DFT results

a Co<sub>3</sub>Ni gate electrode on a-Al<sub>2</sub>O<sub>3</sub> was studied in r2SCAN (remark: a learned potential made the glass; this method failed a lab check: effective work function on HfO₂), where its effective work function equals 4.44 eV.
Within r2SCAN+rVV10, Fm-3m Cu(111) on P21/c LaVO4(011) (remark: this method failed a lab check: work of separation) is found to have an ideal work of separation (W<sub>sep</sub>) of 0.563 J m-2.
Within a dielectric-dependent hybrid with spin–orbit coupling, K<sub>0.5</sub>Ag<sub>0.5</sub>SbO<sub>3</sub>/KNbO<sub>3</sub> on a (001) AgNbO<sub>3</sub> substrate is found to have a VBO (K<sub>0.5</sub>Ag<sub>0.5</sub>SbO<sub>3</sub> relative to KNbO<sub>3</sub>) of 0.437 eV, a calculated energy gap of K<sub>0.5</sub>Ag<sub>0.5</sub>SbO<sub>3</sub> of 1.14 eV and a calculated energy gap of KNbO<sub>3</sub> of 2.96 eV.
Within r2SCAN+rVV10, a Li(100)/Ba<sub>3</sub>SnO(100) stack is found to have an ideal work of separation (W<sub>sep</sub>) of 1.03 J m-2, a shortest interfacial contact distance of 2.76 Å and an interfacial contact potential of 0.0493 eV.
Within HSE06, trigonal GeSb<sub>4</sub>Te<sub>7</sub> is found to have a calculated bandgap of 0.6 eV. Experimentally, GeSb4Te7 (amorphous) has an optical gap of 0.5 eV (film, optical transmission).
Within r2SCAN+rVV10, a tetragonal GeO<sub>2</sub>(110)/BaZnO<sub>2</sub>(01-12) stack is found to have an ideal work of separation (W<sub>sep</sub>) of 1.71 J m-2, a shortest interfacial contact distance of 1.78 Å and an interfacial dipole of 2.42 eV.
Within r2SCAN+rVV10, Pm-3m LaSn3(110) on Imm2 Cu2GeTe3(010) is found to have an ideal work of separation (W<sub>sep</sub>) of 0.973 J m-2, a shortest interfacial contact distance of 2.64 Å and an interfacial contact potential of -1.31 eV.
Within r2SCAN+rVV10, TiN(001) on NaTaO3(010) (orthorhombic perovskite structure) is found to have a metal–substrate distance of 2.13 Å.
an InGaSb<sub>2</sub>(100) [zincblende (110)]/InGaP<sub>2</sub>(112) [zincblende (110)] stack was studied in r2SCAN+rVV10, where its ideal work of separation (W<sub>sep</sub>) equals 0.821 J m-2, its shortest interfacial contact distance equals 2.29 Å and its interfacial dipole equals -0.513 eV.
I4mm Pb2ZrTiO6(110) [perovskite (100)] on Pnma Sb2Se3(100) was studied in r2SCAN+rVV10 with HSE06 band edges, where its VBO (Pb<sub>2</sub>ZrTiO<sub>6</sub> relative to Sb<sub>2</sub>Se<sub>3</sub>) equals -0.476 eV.
Within r2SCAN, the GaAs(110)–Tl interface is found to have an interface energy of 0.692 J m-2.
a Fe<sub>4</sub>N(100)/HgIn(01-12) stack was studied in r2SCAN+rVV10, where its ideal work of separation (W<sub>sep</sub>) equals 2.51 J m-2, its shortest interfacial contact distance equals 2.64 Å and its interfacial contact potential equals 0.810 eV.
Within r2SCAN+U, NiGeTeO<sub>6</sub> in P312, No. 149 is found to have a bulk modulus B of 160 GPa.
Within r2SCAN+rVV10, Pnma LaGaO3(001) on I-42d CuGaSe2(110), fit 2 is found to have an ideal work of separation (W<sub>sep</sub>) of 1.22 J m-2, a shortest interfacial contact distance of 1.89 Å and an interfacial dipole of -1.35 eV.
Within r2SCAN+rVV10, a CuAl<sub>2</sub>(110)/InSe(0001) [P-6m2] stack is found to have a shortest interfacial contact distance of 2.70 Å and an interfacial dipole of -0.0352 eV.
AuCu<sub>5</sub> in Cmmm, No. 65 was studied in r2SCAN, where its ρ<sub>calc</sub> equals 11.38 g/cm^3, its energy relative to competing phases equals 8 meV per atom, its E<sub>coh</sub> per atom equals 3.84 eV atom⁻¹ and its total DOS at the Fermi energy equals 0.30 per eV per atom.